Computed values

1. gas-phase dissociation SiCpCl3⁻ → SiCpCl2⁻ + Cl: ωB97M-V//ωB97X-D3(BJ) (remark: not checked against measurements) 0 K dissociation energy 2.48 eV
2. gas-phase bond cleavage in In(SiCl3)Cl2⁻ yielding In(SiCl3)Cl + Cl⁻: ωB97M-V//ωB97X-D3(BJ) (remark: not checked against measurements) 0 K dissociation energy 2.65 eV
3. the gas-phase dissociation HfH(iPr)3⁺ (rearranged) → HfH(iPr)2⁺ (rearranged) + iPr: ωB97M-V//ωB97X-D3(BJ) (remark: not checked against measurements) 0 K dissociation energy 1.18 eV
4. gas-phase dissociation InMe(OH)2⁺ → In(OH)2 + CH3⁺: ωB97M-V//ωB97X-D3(BJ) (remark: not checked against measurements) 0 K dissociation energy 2.89 eV
5. Sc(NH2)⁺(g) → Sc(g) + NH2⁺(g): ωB97M-V//ωB97X-D3(BJ) (remark: not checked against measurements; unsure, as CCSD(T) disagrees) 0 K dissociation energy 8.62 eV
6. loss of O⁺ from gas-phase FeO(OH)⁺ leaving neutral Fe(OH): ωB97M-V//ωB97X-D3(BJ) (remark: not checked against measurements; the double hybrid and the other functionals disagree; a ground state's spin is unsure) 0 K dissociation energy 8.38 eV
7. the gas-phase dissociation n-C3F7OCH3⁺ (in loosely held pieces) → C2F5⁺ + CH3OCF2, parent molecule: heptafluoropropyl methyl ether: ωB97M-V//ωB97X-D3(BJ) (remark: not checked against measurements) 0 K dissociation energy 2.15 eV
8. gas-phase decomposition of the B(NCO)3⁻ anion to NCO⁻ and neutral B(NCO)2: ωB97M-V//ωB97X-D3(BJ) (remark: not checked against measurements) 0 K dissociation energy 2.72 eV
9. gas-phase dissociation SbH2(OEt)⁻ → SbH2 + OEt⁻: ωB97M-V//ωB97X-D3(BJ) (remark: not checked against measurements) 0 K dissociation energy 1.16 eV
10. the gas-phase dissociation PCl2(OEt)⁺ → PCl(OEt) + Cl⁺: ωB97M-V//ωB97X-D3(BJ) (remark: not checked against measurements) 0 K dissociation energy 7.39 eV
11. anion dissociation (RuF2(CO)⁻ → RuF(CO)⁻ + F, gas phase): ωB97M-V//ωB97X-D3(BJ) (remark: not checked against measurements) 0 K dissociation energy 4.80 eV
12. gas-phase dissociation AsH(iPr)⁻ → As(iPr) + H⁻: ωB97M-V//ωB97X-D3(BJ) (remark: not checked against measurements) 0 K dissociation energy 3.19 eV